Simulation summary

orthorhombic YAl3N4 (space group Cmc21); r2SCAN; magnetization M: 0.0 Bohr magnetons per atom
rhombohedral CoRuO3 (space group R3c); r2SCAN+U; magnetization M: 0.2 Bohr magnetons per atom
hexagonal BaAgBi (space group P63/mmc); r2SCAN+rVV10; magnetization M: 0.0 Bohr magnetons per atom
cubic KSrGeNbO6 (space group F-43m); r2SCAN; magnetization M: 0.0 Bohr magnetons per atom